| Compound | Symmetry | System | Functional | Remark | Result |
|---|---|---|---|---|---|
| gaseous VEt4 | - | name: tetraethylvanadium | ωB97X-D3(BJ) | - | zero-point energy 6.948 eV |
| ordered Hf₀.₅Zr₀.₅O₂ | Pc | Al-on-Zr substitution (Al_{Zr}), polar orthorhombic phase, Hf and Zr in alternate (001) planes, charge -1, C1 symmetry, atom: the defect's Al, with 6 O as neighbours | HSE06 at r2SCAN's lattice | - | single-atom (Einstein) wavenumber (stiffest axis, with all other atoms held, 96-site cell, one k-point) 369 cm-1 |
| TiCpCl3 adsorbed on Al-terminated Al3Ti(110) precovered with 5.0 C2H5 per nm² | - | cell cross-section 1.4 nm^2 | RPBE//rev-vdW-DF2 | the same calculation in rev-vdW-DF2 missed its lab check on clean surfaces | adsorption energy (negative if bound) 0.26 eV |
| zinc-blende GaAs | F-43m | Ag-on-Ga substitution (Ag_{Ga}), charge -1, spin 1/2, about C1 symmetry, nucleus: Ag with 4 As at 2.51 to 2.55 Å, part of the defect, 2.55 Å from the atom with the most spin | r2SCAN on HSE06 geometries | transition-metal guests' couplings missed their lab check; sensitive to the k-mesh; the orbital term is left out, and may be large | isotropic ¹⁰⁷Ag hyperfine coupling a 22.0 MHz; axial ¹⁰⁷Ag hyperfine coupling b (A∥ = a + 2b) -10.3 MHz |